1. In vacancy near the In-terminated InP(001)/Al$_{2}$O$_{3}$ interface, 3.5 Å into the InP from interface 1, the upper cation-terminated (001) face of InP against Al$_{2}$O$_{3}$, site bonded to 4 P: HSE (remark: one site in one model; this method missed its lab check) P$\bar{3}$1 Fermi-contact coupling constant of the atom with the highest spin density, charge state -2 261.8 MHz